First-principles data

| Compound | Symmetry | Case | Functional | Remark | Result | experiment |
|---|---|---|---|---|---|---|
| AuRbS2Zn | Cmme | temperature: 300 | hybrid DFT (HSE06) | - | highest principal lattice thermal conductivity at 300 K from the Peierls–Boltzmann equation with the HSE06 hybrid functional 1.04 W/(m·K); direction-averaged LTC in the isotopically pure limit at 300 K (phonon BTE at the HSE06 level) 0.73 W/(m·K); proportion of heat-carrying phonon scattering due to 4-phonon interactions at 300 K (Peierls-Boltzmann equation, HSE06 hybrid functional) 27.4 %; mean free path above which phonons carry half of the heat at 300 K (Boltzmann transport, HSE06) 3.5 nm; κph(300 K) along a from HSE06 Boltzmann transport calculations 1.04 W/(m·K); κL along b at 300 K (BTE, HSE06) 0.31 W/(m·K) | - |
| AsInO3 | R3m | temperature: 300 | hybrid DFT (HSE06) | - | highest principal lattice thermal conductivity at 300 K from the Peierls–Boltzmann equation with the HSE06 hybrid functional 7.56 W/(m·K); direction-averaged LTC in the isotopically pure limit at 300 K (phonon BTE at the HSE06 level) 7.00 W/(m·K); proportion of heat-carrying phonon scattering due to 4-phonon interactions at 300 K (Peierls-Boltzmann equation, HSE06 hybrid functional) 12.5 %; mean free path above which phonons carry half of the heat at 300 K (Boltzmann transport, HSE06) 55.1 nm; κph(300 K) along a from HSE06 Boltzmann transport calculations 7.56 W/(m·K); κL along b at 300 K (BTE, HSE06) 7.56 W/(m·K) | - |
| O4SeSr | P21/c | - | hybrid DFT (HSE06) | - | highest principal lattice thermal conductivity at 300 K from the Peierls–Boltzmann equation with the HSE06 hybrid functional 1.46 W/(m·K) | - |
| ordered CdTe0.25S0.75 | R3m | - | hybrid DFT (HSE06) | - | highest principal lattice thermal conductivity at 300 K from the Peierls–Boltzmann equation with the HSE06 hybrid functional 5.70 W/(m·K) | - |
| Ba5O15Ta4 | P-3m1 | temperature: 300 | hybrid DFT (HSE06) | - | highest principal lattice thermal conductivity at 300 K from the Peierls–Boltzmann equation with the HSE06 hybrid functional 3.01 W/(m·K); direction-averaged LTC in the isotopically pure limit at 300 K (phonon BTE at the HSE06 level) 2.59 W/(m·K); proportion of heat-carrying phonon scattering due to 4-phonon interactions at 300 K (Peierls-Boltzmann equation, HSE06 hybrid functional) 10.7 %; mean free path above which phonons carry half of the heat at 300 K (Boltzmann transport, HSE06) 8.8 nm; κph(300 K) along a from HSE06 Boltzmann transport calculations 3.01 W/(m·K); κL along b at 300 K (BTE, HSE06) 3.01 W/(m·K) | - |
| ErAgTe2 | P-421m | temperature: 300 | hybrid DFT (HSE06) | - | highest principal lattice thermal conductivity at 300 K from the Peierls–Boltzmann equation with the HSE06 hybrid functional 1.23 W/(m·K); direction-averaged LTC in the isotopically pure limit at 300 K (phonon BTE at the HSE06 level) 1.23 W/(m·K); proportion of heat-carrying phonon scattering due to 4-phonon interactions at 300 K (Peierls-Boltzmann equation, HSE06 hybrid functional) 11.0 %; mean free path above which phonons carry half of the heat at 300 K (Boltzmann transport, HSE06) 32.2 nm; κph(300 K) along a from HSE06 Boltzmann transport calculations 1.23 W/(m·K); κL along b at 300 K (BTE, HSE06) 1.23 W/(m·K) | - |
| In2S3 | R-3c | temperature: 300 | hybrid DFT (HSE06) | - | highest principal lattice thermal conductivity at 300 K from the Peierls–Boltzmann equation with the HSE06 hybrid functional 3.98 W/(m·K); direction-averaged LTC in the isotopically pure limit at 300 K (phonon BTE at the HSE06 level) 3.42 W/(m·K); proportion of heat-carrying phonon scattering due to 4-phonon interactions at 300 K (Peierls-Boltzmann equation, HSE06 hybrid functional) 8.1 %; mean free path above which phonons carry half of the heat at 300 K (Boltzmann transport, HSE06) 50.2 nm; κph(300 K) along a from HSE06 Boltzmann transport calculations 3.14 W/(m·K); κL along b at 300 K (BTE, HSE06) 3.14 W/(m·K) | - |
| B2BeC2 | Pmmn | temperature: 300 | hybrid DFT (HSE06) | - | highest principal lattice thermal conductivity at 300 K from the Peierls–Boltzmann equation with the HSE06 hybrid functional 185.41 W/(m·K); direction-averaged LTC in the isotopically pure limit at 300 K (phonon BTE at the HSE06 level) 148.07 W/(m·K); proportion of heat-carrying phonon scattering due to 4-phonon interactions at 300 K (Peierls-Boltzmann equation, HSE06 hybrid functional) 3.2 %; mean free path above which phonons carry half of the heat at 300 K (Boltzmann transport, HSE06) 200.7 nm; κph(300 K) along a from HSE06 Boltzmann transport calculations 185.41 W/(m·K); κL along b at 300 K (BTE, HSE06) 47.73 W/(m·K) | - |
| perovskite CaHfO3 | - | temperature: 300 | hybrid DFT (HSE06) | - | highest principal lattice thermal conductivity at 300 K from the Peierls–Boltzmann equation with the HSE06 hybrid functional 5.15 W/(m·K); direction-averaged LTC in the isotopically pure limit at 300 K (phonon BTE at the HSE06 level) 4.82 W/(m·K); proportion of heat-carrying phonon scattering due to 4-phonon interactions at 300 K (Peierls-Boltzmann equation, HSE06 hybrid functional) 10.6 %; mean free path above which phonons carry half of the heat at 300 K (Boltzmann transport, HSE06) 30.0 nm; κph(300 K) along a from HSE06 Boltzmann transport calculations 4.30 W/(m·K); κL along b at 300 K (BTE, HSE06) 4.90 W/(m·K) | - |
| spinel CuInS4Sn | Imma | - | hybrid DFT (HSE06) | - | highest principal lattice thermal conductivity at 300 K from the Peierls–Boltzmann equation with the HSE06 hybrid functional 2.81 W/(m·K) | - |
| delafossite AgScO2 | R-3m | - | hybrid DFT (HSE06) | - | highest principal lattice thermal conductivity at 300 K from the Peierls–Boltzmann equation with the HSE06 hybrid functional 31.96 W/(m·K) | - |
| ordered Ga0.75Al0.25P | I-42m | - | hybrid DFT (HSE06) | - | highest principal lattice thermal conductivity at 300 K from the Peierls–Boltzmann equation with the HSE06 hybrid functional 58.79 W/(m·K) | - |
| Ca6O8Zr | Fm-3m | - | hybrid DFT (HSE06) | - | highest principal lattice thermal conductivity at 300 K from the Peierls–Boltzmann equation with the HSE06 hybrid functional 6.89 W/(m·K) | - |
| Mg2CdSe3 | Cc | - | hybrid DFT (HSE06) | - | highest principal lattice thermal conductivity at 300 K from the Peierls–Boltzmann equation with the HSE06 hybrid functional 6.74 W/(m·K) | - |
| CaF2 | Fm-3m | temperature: 300 | hybrid DFT (HSE06) | - | highest principal lattice thermal conductivity at 300 K from the Peierls–Boltzmann equation with the HSE06 hybrid functional 8.17 W/(m·K); direction-averaged LTC in the isotopically pure limit at 300 K (phonon BTE at the HSE06 level) 8.20 W/(m·K); proportion of heat-carrying phonon scattering due to 4-phonon interactions at 300 K (Peierls-Boltzmann equation, HSE06 hybrid functional) 12.7 %; mean free path above which phonons carry half of the heat at 300 K (Boltzmann transport, HSE06) 7.4 nm; κph(300 K) along a from HSE06 Boltzmann transport calculations 8.17 W/(m·K); κL along b at 300 K (BTE, HSE06) 8.17 W/(m·K) | thermal conductivity 9.71 W/(m K) (298 K) |
| HfPS | Immm | temperature: 300 | hybrid DFT (HSE06) | without scattering by electrons; metallic, and in good metals electrons carry most of the heat; the lattice part leaves out scattering by electrons, so may be too high | highest principal lattice thermal conductivity at 300 K from the Peierls–Boltzmann equation with the HSE06 hybrid functional 21.47 W/(m·K); direction-averaged LTC in the isotopically pure limit at 300 K (phonon BTE at the HSE06 level) 19.14 W/(m·K); κph(300 K) along a from HSE06 Boltzmann transport calculations 21.22 W/(m·K); κL along b at 300 K (BTE, HSE06) 21.47 W/(m·K); HSE06 lattice thermal conductivity κ_lat in the c direction at 300 K from the phonon Boltzmann equation 13.49 W/(m·K) | - |